- Ir1 La1 Si3 (space group I4mm): r2SCAN (remark: doubtful: it includes the strain energy of another functional's geometry) formation energy -0.90 eV/atom